formula; theory; remark; result
non-crystalline SiBaPOx (Si:Ba:P = 61:30:9); r2SCAN+rVV10; a learned potential made the glass; "gravimetric density 3.450 g/cm^3; Young's modulus (Y) 49.0 GPa; average cation coordination number 4.96; average nearest-neighbor bond length 2.120 Å; energy of formation -3.06 eV per atom"
amorphous Ge17Se83; a learned potential; -; "specific mass 4.023 g/cm^3; number density of atoms 31.10 atoms/nm³; mean coordination number (MCN) 2.343"
non-crystalline AlLaHfOx (Al:La:Hf = 40:34:26); r2SCAN+rVV10; a learned potential made the glass; "gravimetric density 6.093 g/cm^3; Young's modulus (Y) 112 GPa; average cation coordination number 5.75; average nearest-neighbor bond length 2.165 Å; energy of formation -3.57 eV per atom"
non-crystalline Hf-Sr-Y-O-N (cation ratio Hf:Sr:Y = 52:39:9, N/(N+O) = 0.07); r2SCAN+rVV10; a learned potential made the glass; "gravimetric density 7.020 g/cm^3; Young's modulus (Y) 100 GPa; average cation coordination number 6.11; average nearest-neighbor bond length 2.309 Å; energy of formation -3.42 eV per atom"
non-crystalline TaNbTiZrOx (Ta:Nb:Ti:Zr = 40:30:23:7); r2SCAN+rVV10; a learned potential made the glass; "gravimetric density 5.746 g/cm^3; Young's modulus (Y) 94.8 GPa; average cation coordination number 5.75; average nearest-neighbor bond length 1.971 Å; energy of formation -3.06 eV per atom"
non-crystalline SnHfInZnOx (Sn:Hf:In:Zn = 53:23:17:7); r2SCAN+rVV10; a learned potential made the glass; "gravimetric density 7.246 g/cm^3; Young's modulus (Y) 119 GPa; average cation coordination number 5.85; average nearest-neighbor bond length 2.090 Å; energy of formation -2.21 eV per atom"
amorphous Si77B12Al11 oxynitride with 42% N; r2SCAN+rVV10; a learned potential made the glass; "gravimetric density 2.748 g/cm^3; Young's modulus (Y) 152 GPa; average cation coordination number 3.89; average nearest-neighbor bond length 1.673 Å; energy of formation -2.06 eV per atom"
non-crystalline ZnInGaSiOx (Zn:In:Ga:Si = 46:20:17:17); r2SCAN+rVV10; a learned potential made the glass; "gravimetric density 5.122 g/cm^3; Young's modulus (Y) 87.6 GPa; average cation coordination number 4.44; average nearest-neighbor bond length 1.954 Å; energy of formation -1.99 eV per atom"
non-crystalline La-Hf-O-N (cation ratio La:Hf = 88:12, N/(N+O) = 0.18); r2SCAN+rVV10; a learned potential made the glass; "gravimetric density 6.516 g/cm^3; Young's modulus (Y) 81.7 GPa; average cation coordination number 5.99; average nearest-neighbor bond length 2.421 Å; energy of formation -3.24 eV per atom"
non-crystalline lanthanum aluminum oxide (La0.86Al0.14O1.5); r2SCAN+rVV10; a learned potential made the glass; "gravimetric density 5.904 g/cm^3; Young's modulus (Y) 80.4 GPa; average cation coordination number 6.13; average nearest-neighbor bond length 2.396 Å; energy of formation -3.61 eV per atom"
non-crystalline Al-Si-Hf-O-N (cation ratio Al:Si:Hf = 79:13:8, N/(N+O) = 0.26); r2SCAN+rVV10; a learned potential made the glass; "gravimetric density 3.768 g/cm^3; Young's modulus (Y) 164 GPa; average cation coordination number 4.46; average nearest-neighbor bond length 1.844 Å; energy of formation -2.68 eV per atom"
non-crystalline W–Mo–N (61 at.% W, 14 at.% Mo and 25 at.% N); r2SCAN; a learned potential made the glass; "gravimetric density 15.30 g/cm^3; average CN 10.4; average nearest-neighbor bond length 2.714 Å; energy of formation 0.131 eV per atom"
non-crystalline ZrAlHfOx (Zr:Al:Hf = 68:17:15); r2SCAN+rVV10; a learned potential made the glass; "gravimetric density 5.893 g/cm^3; Young's modulus (Y) 146 GPa; average cation coordination number 6.31; average nearest-neighbor bond length 2.090 Å; energy of formation -3.61 eV per atom"
amorphous Si39Al31B20Na10 oxide; r2SCAN+rVV10; a learned potential made the glass; "gravimetric density 2.314 g/cm^3; Young's modulus (Y) 57.4 GPa; average cation coordination number 4.01; average nearest-neighbor bond length 1.747 Å; energy of formation -2.90 eV per atom"
non-crystalline Hf-Y-O-N (cation ratio Hf:Y = 68:32, N/(N+O) = 0.1); r2SCAN+rVV10; a learned potential made the glass; "gravimetric density 8.244 g/cm^3; Young's modulus (Y) 148 GPa; average cation coordination number 6.30; average nearest-neighbor bond length 2.179 Å; energy of formation -3.57 eV per atom"
non-crystalline In-Sn-Ga-O (cation ratio In:Sn:Ga = 66:20:14); r2SCAN+rVV10; a learned potential made the glass; "gravimetric density 6.692 g/cm^3; Young's modulus (Y) 113 GPa; average cation coordination number 5.62; average nearest-neighbor bond length 2.114 Å; energy of formation -1.81 eV per atom"
a-W–Co (58 at.% W and 42 at.% Co); r2SCAN; a learned potential made the glass; "gravimetric density 15.77 g/cm^3; average CN 12.6; average nearest-neighbor bond length 2.716 Å; energy of formation 0.317 eV per atom"
amorphous Hf68La32 oxynitride with 34% N; r2SCAN+rVV10; a learned potential made the glass; "gravimetric density 8.510 g/cm^3; Young's modulus (Y) 118 GPa; average cation coordination number 6.05; average nearest-neighbor bond length 2.261 Å; energy of formation -3.01 eV per atom"
non-crystalline Ag–Ge–Te–Se (13 at.% Ag, 16 at.% Ge, 42 at.% Te and 29 at.% Se); r2SCAN+rVV10; a learned potential made the glass; "gravimetric density 5.676 g/cm^3; Young's modulus (Y) 24.0 GPa; average CN 3.12; average nearest-neighbor bond length 2.670 Å; energy of formation -0.0186 eV per atom"
non-crystalline Hf-Sr-O-N (cation ratio Hf:Sr = 72:28, N/(N+O) = 0.29); r2SCAN+rVV10; a learned potential made the glass; "gravimetric density 8.043 g/cm^3; Young's modulus (Y) 107 GPa; average cation coordination number 5.97; average nearest-neighbor bond length 2.261 Å; energy of formation -3.01 eV per atom"
non-crystalline ZrLaAlOx (Zr:La:Al = 41:32:27); r2SCAN+rVV10; a learned potential made the glass; "gravimetric density 5.304 g/cm^3; Young's modulus (Y) 116 GPa; average cation coordination number 6.04; average nearest-neighbor bond length 2.196 Å; energy of formation -3.61 eV per atom"
amorphous Fe63B20Ta17; r2SCAN; a learned potential made the glass; "gravimetric density 9.785 g/cm^3; average CN 12.1; average nearest-neighbor bond length 2.539 Å; energy of formation 0.00712 eV per atom"
non-crystalline Ge–Te–Se (47 at.% Ge, 27 at.% Te and 26 at.% Se); r2SCAN+rVV10; a learned potential made the glass; "gravimetric density 5.122 g/cm^3; Young's modulus (Y) 27.6 GPa; average CN 2.95; average nearest-neighbor bond length 2.608 Å; energy of formation -0.0346 eV per atom"
non-crystalline Ge–Sb–Te–Se (14 at.% Ge, 29 at.% Sb, 13 at.% Te and 44 at.% Se); r2SCAN+rVV10; a learned potential made the glass; "gravimetric density 5.172 g/cm^3; Young's modulus (Y) 20.5 GPa; average CN 2.68; average nearest-neighbor bond length 2.628 Å; energy of formation -0.124 eV per atom"
amorphous Sn56Zn23In21 oxide; r2SCAN+rVV10; a learned potential made the glass; "gravimetric density 6.418 g/cm^3; Young's modulus (Y) 113 GPa; average cation coordination number 5.44; average nearest-neighbor bond length 2.074 Å; energy of formation -1.72 eV per atom"
non-crystalline NbLaTiOx (Nb:La:Ti = 60:35:5); r2SCAN+rVV10; a learned potential made the glass; "gravimetric density 5.219 g/cm^3; Young's modulus (Y) 78.4 GPa; average cation coordination number 6.40; average nearest-neighbor bond length 2.198 Å; energy of formation -3.23 eV per atom"
non-crystalline zirconium silicon oxide (Zr0.91Si0.09O2); r2SCAN+rVV10; a learned potential made the glass; "gravimetric density 5.163 g/cm^3; Young's modulus (Y) 132 GPa; average cation coordination number 6.20; average nearest-neighbor bond length 2.098 Å; energy of formation -3.59 eV per atom"
a-Fe–Ta–Co–B (48 at.% Fe, 20 at.% Ta, 18 at.% Co and 14 at.% B); r2SCAN; a learned potential made the glass; "gravimetric density 10.43 g/cm^3; average CN 12.3; average nearest-neighbor bond length 2.576 Å; energy of formation 0.0266 eV per atom"
amorphous Y59Al41 oxide; r2SCAN+rVV10; a learned potential made the glass; "gravimetric density 4.447 g/cm^3; Young's modulus (Y) 125 GPa; average cation coordination number 5.55; average nearest-neighbor bond length 2.138 Å; energy of formation -3.60 eV per atom"
amorphous La51Al49 oxynitride with 13% N; r2SCAN+rVV10; a learned potential made the glass; "gravimetric density 5.042 g/cm^3; Young's modulus (Y) 95.5 GPa; average cation coordination number 5.47; average nearest-neighbor bond length 2.244 Å; energy of formation -3.22 eV per atom"
non-crystalline InMgGaSnOx (In:Mg:Ga:Sn = 58:22:10:10); r2SCAN+rVV10; a learned potential made the glass; "gravimetric density 6.070 g/cm^3; Young's modulus (Y) 115 GPa; average cation coordination number 5.37; average nearest-neighbor bond length 2.104 Å; energy of formation -1.99 eV per atom"
non-crystalline Ge–As–Te (6 at.% Ge, 16 at.% As and 78 at.% Te); r2SCAN+rVV10; a learned potential made the glass; "gravimetric density 5.490 g/cm^3; Young's modulus (Y) 18.1 GPa; average CN 2.41; average nearest-neighbor bond length 2.728 Å; energy of formation 0.111 eV per atom"